(100)-oriented Pb7S5Se2 surface (P-1), thickness t = 8.2 Å
functional: WC
remark: doubtful: it includes the strain energy of another functional's geometry
surface energy γ: 0.53 J m⁻²

(010)-oriented ScIn2N3 surface (Immm), thickness t = 7.0 Å
functional: r²SCAN+rVV10+SOC
surface energy γ: 1.25 J m⁻²

(001)-oriented TiNb4C4 surface (I4/m), thickness t = 4.4 Å
functional: r²SCAN+SOC
surface energy γ: 1.96 J m⁻²

(100)-oriented MnPt2Cu6 surface (C2/m), thickness t = 5.3 Å
functional: r²SCAN
remark: not the ground state
surface energy γ: 1.84 J m⁻²

CuAl4 (R-3m), (10-11) surface, 9.7 Å film
functional: LDA
remark: doubtful: it includes the strain energy of another functional's geometry
surface energy γ: 1.07 J m⁻²

(100)-oriented MoPtNi2 surface (I4/mmm), thickness t = 3.7 Å
functional: mBEEF
remark: doubtful: it includes the strain energy of another functional's geometry
surface energy γ: 2.56 J m⁻²

MgV4AlC2 (P-6m2), (11-20) surface, 7.3 Å film
functional: GGA-PBEsol
surface energy γ: 2.89 J m⁻²

(10-10)-oriented Fe6SiGe2 surface (P-62m), thickness t = 22.3 Å
functional: HSEsol
remark: doubtful: it includes the strain energy of another functional's geometry
surface energy γ: 1.54 J m⁻²

NbVC (Pnma), (100) surface, 15.7 Å film
functional: vdW-DF3-opt2
remark: doubtful: it includes the strain energy of another functional's geometry
surface energy γ: 3.43 J m⁻²

BaAu2GaAl (I-4m2), (100) surface, 8.9 Å film
functional: SG4
remark: doubtful: it includes the strain energy of another functional's geometry
surface energy γ: 0.91 J m⁻²

(11-20)-oriented Ru7Co surface (P-6m2), thickness t = 6.7 Å
functional: LDA
remark: doubtful: it includes the strain energy of another functional's geometry
surface energy γ: 4.03 J m⁻²

(11-20)-oriented BaLaTe2 surface (R-3m), thickness t = 4.6 Å
functional: GGA-PBEsol
surface energy γ: 0.63 J m⁻²

Sc4C2F (R-3m), (11-20) surface, 6.6 Å film
functional: HISS
remark: doubtful: it includes the strain energy of another functional's geometry
surface energy γ: 1.78 J m⁻²

(001)-oriented Pd2AsSe surface (P2_1/c), thickness t = 14.2 Å
functional: r²SCAN
surface energy γ: 0.82 J m⁻²

(100)-oriented Pd2AuAg2In2 surface (C2/m), thickness t = 4.6 Å
functional: GGA-PBEsol
surface energy γ: 1.08 J m⁻²

(100)-oriented SrMgPt2Sn surface (I-4m2), thickness t = 4.3 Å
functional: PET-MAD-S 1.6 (machine-learned potential)
surface energy γ: 0.99 J m⁻²

Pt3CuAl2 (P4/mmm), (110) surface, 8.0 Å film
functional: LDA
remark: doubtful: it includes the strain energy of another functional's geometry
surface energy γ: 1.92 J m⁻²

(010)-oriented Rb2HOCl surface (P2_1/m), thickness t = 6.6 Å
functional: GGA-PBEsol
surface energy γ: 0.25 J m⁻²

(001)-oriented IrAsTe surface (P2_13), thickness t = 15.4 Å
functional: r²SCAN
surface energy γ: 1.14 J m⁻²

lead polonide (PbPo) (Fm-3m), (001) surface, thickness t = 16.4 Å
functional: PET-MAD-S 1.6 (machine-learned potential)
surface energy γ: 0.21 J m⁻²

(001)-oriented LaRuSn surface (C2/m), thickness t = 19.9 Å
functional: r²SCAN
surface energy γ: 0.81 J m⁻²

(11-20)-oriented Zr4CuC2N surface (R-3m), thickness t = 8.2 Å
functional: GGA-PBEsol
surface energy γ: 2.59 J m⁻²

(100)-oriented CaPdCuGa2 surface (I-4m2), thickness t = 8.5 Å
functional: LDA
surface energy γ: 1.18 J m⁻²

HfCuZn (P-6m2), (11-20) surface, 6.4 Å film
functional: r²SCAN+SOC
surface energy γ: 1.96 J m⁻²

(100)-oriented NbV6Mo2 surface (C2/m), thickness t = 9.1 Å
functional: GGA-PBEsol
surface energy γ: 3.04 J m⁻²

(11-20)-oriented SrPbSe2 surface (R-3m), thickness t = 4.4 Å
functional: GGA-PBEsol
surface energy γ: 0.41 J m⁻²

(100)-oriented Ru2Co2NiSi10 surface (C2/m), thickness t = 9.1 Å
functional: r²SCAN
surface energy γ: 1.99 J m⁻²

(110)-oriented Sr4Mg3Al surface (P4/mmm), thickness t = 8.6 Å
functional: HSE
remark: doubtful: it includes the strain energy of another functional's geometry
surface energy γ: 0.53 J m⁻²

(001)-oriented RuGa2 surface (Fddd), thickness t = 8.7 Å
functional: HSE
remark: doubtful: it includes the strain energy of another functional's geometry
surface energy γ: 1.92 J m⁻²

(010)-oriented PdCo3SiGe3 surface (Cm), thickness t = 3.6 Å
functional: GGA-PBEsol
remark: doubtful: this method may have relaxed the cell to another structure than the given one
surface energy γ: 1.54 J m⁻²

(010)-oriented AgCuO2 surface (P2_1/c), thickness t = 4.9 Å
functional: rev-vdW-DF2
remark: doubtful: it includes the strain energy of another functional's geometry
surface energy γ: 1.22 J m⁻²

(110)-oriented In4PAs3 surface (Pmn2_1), thickness t = 8.3 Å
functional: r²SCAN+SOC
remark: doubtful: it includes the strain energy of another functional's geometry
surface energy γ: 0.79 J m⁻²